Within r2SCAN+rVV10, a Mo atom (in ClMoO2; bonded to 2 O and Cl, and to Cu of the surface) of reacted MoO2Cl2 (split into ClMoO2 (on Cu) and Cl (on Cu)) on clean Cu(100) (areal coverage of 0.99 per square nanometer) (remark: other products may be lower) is found to have a shortest Mo–O bond length of 1.74 Å, a longest Mo-O bond distance of 1.79 Å, a length of the Mo–Cl bond of 2.26 Å, a bond length between adsorbate Mo and surface Cu of 2.44 Å and a Δz above the uppermost heavy atom of the adsorbate-free surface of 2.0 Å.
Within r2SCAN+rVV10, a Mo atom (in Cl2MoO2; bonded to 2 O and 2 Cl, and to Cl of the surface) of reacted MoO2Cl2 (turned into Cl3MoO2 (with Cl from the slab, on Si)) on 2×1-reconstructed Si(100) slab with both atoms of every dimer singly Cl-terminated (areal coverage of 0.85 per square nanometer) (remark: other products may be lower) is found to have a shortest Mo–O bond length of 1.65 Å, a longest Mo-O bond distance of 1.87 Å, a shortest Mo–Cl bond length of 2.29 Å, a longest Mo-Cl bond distance of 2.37 Å, a bond length between adsorbate Mo and surface Cl of 2.26 Å and a Δz above the uppermost heavy atom of the adsorbate-free surface of 1.1 Å.
A Mo atom (in HMoO3; bonded to 3 O, and to 2 O of the surface) of the adsorbed product of the step O-MoO2Cl* + H2O → O-MoO2(OH)* + HCl (earlier: MoO2Cl2 binds at O-H and loses Cl as HCl) on hydroxylated (-111) surface of monoclinic HfO2 with 2.3 terminal and 2.3 bridging OH groups per nm² (areal coverage of 0.76 per square nanometer) was studied in r2SCAN+rVV10 (remark: the product may have lower forms), where its shortest Mo–O bond length equals 1.76 Å, its longest Mo-O bond distance equals 1.87 Å, its shortest Mo(adsorbate)–O(surface) bond length equals 1.79 Å, its Mo-O bond length to surface (max) equals 2.15 Å and its Δz above the uppermost heavy atom of the adsorbate-free surface equals 0.7 Å.
A Mo atom (in ClMoO2; bonded to 2 O and Cl, and to Ge of the surface) of the adsorbed product of the step Ge-H* + MoO2Cl2 → Ge-MoO2Cl* + HCl on 2×1-reconstructed Ge(100) slab with both atoms of every dimer singly H-terminated (areal coverage of 0.78 per square nanometer) was studied in r2SCAN+rVV10 (remark: the product may have lower forms), where its shortest Mo–O bond length equals 1.68 Å, its longest Mo-O bond distance equals 1.69 Å, its length of the Mo–Cl bond equals 2.27 Å, its bond length between adsorbate Mo and surface Ge equals 2.57 Å and its Δz above the uppermost heavy atom of the adsorbate-free surface equals 2.1 Å.
A Mo atom (in ClMoO2; bonded to 2 O and Cl, and to 2 Pd of the surface) of the adsorbed product of the step MoO2Cl2 → MoO2Cl* + Cl* on clean Pd(111) (areal coverage of 0.95 per square nanometer) was studied in r2SCAN+rVV10 (remark: the product may have lower forms), where its shortest Mo–O bond length equals 1.69 Å, its longest Mo-O bond distance equals 1.73 Å, its length of the Mo–Cl bond equals 2.32 Å, its shortest Mo(adsorbate)–Pd(surface) bond length equals 2.46 Å, its Mo-Pd bond length to surface (max) equals 2.78 Å and its Δz above the uppermost heavy atom of the adsorbate-free surface equals 2.2 Å.
A Mo atom (in ClMoO2; bonded to 2 O and Cl, and to 2 W of the surface) of reacted MoO2Cl2 (split into ClMoO2 (on W) and Cl (on W)) on clean W(110) (areal coverage of 0.88 per square nanometer) was studied in r2SCAN+rVV10 (remark: other products may be lower), where its shortest Mo–O bond length equals 1.86 Å, its longest Mo-O bond distance equals 1.87 Å, its length of the Mo–Cl bond equals 2.42 Å, its shortest Mo(adsorbate)–W(surface) bond length equals 2.67 Å, its Mo-W bond length to surface (max) equals 3.04 Å and its Δz above the uppermost heavy atom of the adsorbate-free surface equals 2.1 Å.
A surface Mo atom (bonded to 2 O and 10 Mo, and to N of the adsorbate; 1.0 Å below the adsorbate-free surface's top heavy atom) beside reacted HfCp(NMe2)3 (split into C9H17HfN2 (on Mo and O) and C2H6N (on Mo)) on Mo(110)-(2×1) with 0.5 ML of O in threefold hollow sites (areal coverage of 0.89 per square nanometer) was studied in r2SCAN+rVV10 (remark: other products may be lower), where its shortest Mo–O bond length equals 2.05 Å, its longest Mo-O bond distance equals 2.16 Å, its smallest bonded Mo–Mo distance equals 2.59 Å, its longest Mo–Mo bond length equals 3.28 Å and its substrate–adsorbate bond distance d(Mo–N) equals 2.22 Å.
A Mo atom (in MoO2; bonded to 2 O, and to 3 Rh of the surface) of the adsorbed product of the step MoO2Cl* → MoO2* + Cl* (earlier: MoO2Cl2 dissociates at its bond to Cl) on clean Rh(111) (areal coverage of 1.01 per square nanometer) was studied in r2SCAN+rVV10 (remark: the product may have lower forms), where its shortest Mo–O bond length equals 1.70 Å, its longest Mo-O bond distance equals 1.79 Å, its shortest Mo(adsorbate)–Rh(surface) bond length equals 2.42 Å, its Mo-Rh bond length to surface (max) equals 3.29 Å and its Δz above the uppermost heavy atom of the adsorbate-free surface equals 2.0 Å.
Within r2SCAN+rVV10, a Mo atom (in ClMoO2; bonded to 2 O and Cl, and to O of the surface) of reacted MoO2Cl2 (split into ClMoO2 (on O) and Cl (on Ga)) on a-InGaZnO4 with OH coverage of 6.9 nm⁻² (areal coverage of 0.86 per square nanometer) (remark: one small patch, and a learned potential made the glass; the surface is metastable, as it has a lower form; other products may be lower) is found to have a shortest Mo–O bond length of 1.68 Å, a longest Mo-O bond distance of 1.71 Å, a length of the Mo–Cl bond of 2.27 Å, a bond length between adsorbate Mo and surface O of 1.85 Å and a Δz above the uppermost heavy atom of the adsorbate-free surface of 0.6 Å.